crystal	space group	case	theory	total-energy difference E − E_R3m [meV per atom]
2H-SiC	P63mc	started as wurtzite	GFN1-xTB (tight binding)	23.86